Calculations on trigonal CuCdZnTe3 (space group #164) with DFT (PBEsol) yield a ΔH_f of -0.18 eV atom⁻¹. Calculations on LiCuO2 (space group Pnma) with PBE0 yield a computed band gap of 3.44 eV.